triclinic CaRhF7 in P-1 / r2SCAN / first-step weight loss due to F2 release: 6.9 %